DFT results

ZnSb2F8 [C2/m, #12]
functional: DFT-HSE06
calculated E_gap: 5.77 eV